AlSiS3 (space group P-31m) / HISS / elastic constant C33: 112.8 GPa / elastic constant C44: 42.20 GPa / maximum zone-centre vibrational frequency of the computational cell: 544.2 cm^-1 / VRH Poisson's ratio: 0.236 / polycrystalline P-wave velocity: 7.483 km/s / transverse sound velocity vt of the polycrystalline aggregate: 4.398 km/s